{"formula": "organosilicate glass (SiCOH) with CH3/Si = 1 (Si22C22O33H66 model)", "case": "reaction Si-O + HF → Si-F + H-O of one molecule with one Si-O bond, site selected for a low-energy activated complex, Si–O distance 1.64 Å, first shell of 2 O and 2 C for the attacked Si and 2 Si for the leaving O, Si–O–Si = 137°", "xc": "PBE0-D3(BJ) on r2SCAN+rVV10 geometries", "remark": "not checked against measurements; the glass is a bond-switching model", "energy of the molecule beside the bond before it reacts (relative to the free gas and the empty glass) [eV]": -0.43}
{"formula": "MeOH adsorbed on bare β-Si3N4(0001)", "case": "coverage 0.67 per nm², reacted: split into CH3O (on Si) and H (on N), 1 O-H bond opened", "xc": "r2SCAN+rVV10", "remark": "the surface is metastable, as it has a lower form", "shortest bond from adsorbate O to surface Si [Å]": 1.60, "shortest bond from adsorbate H to surface N [Å]": 1.01}
{"formula": "3-cation-layer free-standing (001) slab of α-PbO2-structured TiO2 (Pbcn)", "case": "Miller indices referred to a 4.5 × 5.5 × 4.9 Å cell, clean surface", "xc": "HSE06 on r2SCAN+rVV10 geometries", "remark": "this method missed its lab check; the k-mesh can miss a band edge", "ionisation energy (from the bulk band edge, mean of both faces) [eV]": 8.21}
{"formula": "Al(acac)(CH3) adsorbed on Cu(111)", "case": "acac: acetylacetonate", "xc": "rev-vdW-DF2", "shortest bond from adsorbate Al to surface Cu [Å]": 2.60, "Al-C bond length within the adsorbate [Å]": 1.97, "longest C-C bond length within the adsorbate [Å]": 1.49, "Al-O bond length within the adsorbate [Å]": 1.84, "C-O bond length within the adsorbate [Å]": 1.30}